ordered Zn<sub>0.375</sub>Hg<sub>0.625</sub>Se<sub>0.5</sub>Te<sub>0.5</sub> [No. 8], P1 order with 58% unlike pairs by PET-MAD-S 1.6 (machine-learned potential) -> total energy with respect to the Cm configuration with 58% unlike-atom pairs -0.038 meV per atom
ordered Hg<sub>0.5</sub>Zn<sub>0.5</sub>Se [No. 8] by GGA-PBEsol -> total energy with respect to the Cm configuration with 58% unlike-atom pairs 18.05 meV per atom
ordered NbSe<sub>0.75</sub>S<sub>1.25</sub> [No. 8], Cm order with 50% unlike pairs by OFR2 (remark: doubtful: it includes the strain energy of another functional's geometry) -> total energy with respect to the Cm configuration with 58% unlike-atom pairs 0.939 meV per atom
ordered TaSe<sub>0.75</sub>S<sub>1.25</sub> [No. 160] by DFT-LDA (remark: doubtful: it includes the strain energy of another functional's geometry) -> total energy with respect to the Cm configuration with 58% unlike-atom pairs 1.665 meV per atom
Ga<sub>2</sub>Al<sub>2</sub>BAs<sub>5</sub> [No. 1], P1 order with 63% unlike pairs by GFN1-xTB (tight binding) (remark: doubtful: it includes the strain energy of another functional's geometry) -> total energy with respect to the Cm configuration with 58% unlike-atom pairs -0.511 meV per atom
sodium lithium platinum oxide (NaLi<sub>3</sub>PtO<sub>4</sub>) [No. 1] by GGA-PBEsol -> total energy with respect to the Cm configuration with 58% unlike-atom pairs 77.44 meV per atom